{"formula": "amorphous MoO3 slab model of molybdenum native oxide with 4.1 OH/nm² compared to an amorphous SiO2 slab with 4.1 OH/nm²", "case": "initial uptake of tricarbonyl(trimethylenemethane)ruthenium after the inhibitor 3-hexyne (100 Pa; a layer with a one-molecule gap in each cell wherever it stays), precursor at 10 Pa", "xc": "transition-state theory on HSE06-D3(BJ)//r²SCAN+rVV10 (no better than guessing on published processes)", "remark": "r2SCAN+rVV10 missed its lab check on sticking probabilities; first steps on ideal surfaces, not a film's selectivity; one patch of a glass that a learned potential made; the reference surface relaxed to a lower form; the slab has a lower form; this approach missed its lab check on selectivity; uptake on oxidised Mo is rough", "lg of the uptake rate on surface-oxidised Mo relative to that on SiO2, at 150 °C": 2.9}